Calculated properties

C6H20Cl2N4O4S in C2/c, monoclinic
functional: r2SCAN+rVV10
calculated Eg: 4.44 eV

ULMOF-2 (C14H8Li2O4)
functional: HSE06
calculated Eg: 3.57 eV

B2Na3NdO6 in P2_1/c, monoclinic
functional: HSE06
remark: 4f levels left out
calculated Eg: 5.64 eV

K2LiAsF6 in Fm-3m
functional: HSE06
calculated Eg: 5.98 eV

FMnSe in P3m1, trigonal
functional: HSE06
calculated Eg: 0.00 eV

As2Se6Sn3 in P-3, trigonal
functional: HSE06
calculated Eg: 0.23 eV

NaLiY2Te4 in P2/m
functional: HSE06
calculated Eg: 1.73 eV

C12H10Br3N3O2 in P-1, triclinic
functional: HSE06
calculated Eg: 1.95 eV

AlIr5Ti4 in P4/mmm, tetragonal
functional: r²SCAN
calculated Eg: 0.00 eV

Cu3RhF8 in C222
functional: HSE06
calculated Eg: 0.00 eV

C6H4N2O7U in C2, monoclinic
functional: HSE06
calculated Eg: 4.16 eV

FeNb2O6 in P4_2/mnm, tetragonal
functional: HSE06
calculated Eg: 1.83 eV
measured: FeNb2O6 (columbite, Pbcn): band gap 2.08 eV (Fe2+ to Nb5+ charge transfer)

As2Cs8Te in Immm, orthorhombic
functional: HSE06
calculated Eg: 0.97 eV

Bi2CaO4 in Cm, monoclinic
functional: HSE06
calculated Eg: 2.74 eV

CaLi2Se4Zr in P2/m, monoclinic
functional: HSE06
calculated Eg: 1.33 eV

AuN3Ti4 in P6_3/mmc, hexagonal
functional: HSE06
calculated Eg: 0.00 eV

AlFe14Zn in P4/mmm, tetragonal
functional: r²SCAN
calculated Eg: 0.00 eV

K2Ni(SO4)2·6H2O in P21/c
functional: HSE06
calculated Eg: 6.31 eV

Mg2S4Zr in P4_122, tetragonal
functional: HSE06
calculated Eg: 2.40 eV

LiMoO2 in C2/m
functional: r2SCAN+U
calculated Eg: 3.54 eV

Cu2(CH4N2S)(CN)2 in P2_1, monoclinic
functional: HSE06
calculated Eg: 3.19 eV

Au3MgSn4Sr2 in P-4m2, tetragonal
functional: r²SCAN
calculated Eg: 0.00 eV

BaC4Mg3O12 in R32, rhombohedral
functional: HSE06
calculated Eg: 6.81 eV

Ir8Y3Zn in R3m, rhombohedral
functional: r²SCAN
calculated Eg: 0.00 eV

Ba2CuGa4Zn3 in P-4m2, tetragonal
functional: r²SCAN
calculated Eg: 0.00 eV

NaGaBr2 in P4/mmm
functional: HSE06
calculated Eg: 1.83 eV

EuNO4 in Aem2, orthorhombic
functional: HSE06
calculated Eg: 3.05 eV

Cs8O6Pa in R-3, rhombohedral
functional: HSE06
calculated Eg: 0.00 eV

Br6CaErRb in P-31c, trigonal
functional: HSE06
remark: 4f levels left out
calculated Eg: 5.99 eV

AsFr2NaO4 in P2_1/m, monoclinic
functional: HSE06
calculated Eg: 5.09 eV

O3SrTi in P6_3/mmc, hexagonal
functional: GW (G0W0 from r2SCAN)
calculated Eg: 3.67 eV
measured: O3SrTi (Pm-3m): band gap 3.2 eV (298 K)

AmLa6O12 in R-3, rhombohedral
functional: HSE06
calculated Eg: 1.99 eV